{"compound": "diamond cubic Si", "space_group": "Fd-3m", "system": "Au on Si's site next to In on Si's site, charge 0, spin 1, about C3v symmetry, nucleus: Si with 3 Si at 2.34 to 2.36 Å and 1 Au at 2.40 Å, 2.4 Å from the atom with the most spin, mean of 3 alike", "method": "PBEsol on HSE06 geometries", "remark": "the ground state is unsure", "atomic spin population (Voronoi partitioning) [electrons]": 0.188}
{"compound": "β-carborundum", "system": "gold-on-silicon substitution (AuSi), 3C polytype, charge -1, spin 1, about C3v symmetry, nucleus: Si with 4 C at 1.85 to 1.90 Å, 3.09 Å from the atom with the most spin, mean of 6 alike", "method": "DD-PBE0 on HSE06 geometries", "remark": "the ground state is unsure", "atomic spin population (Voronoi partitioning) [electrons]": 0.020}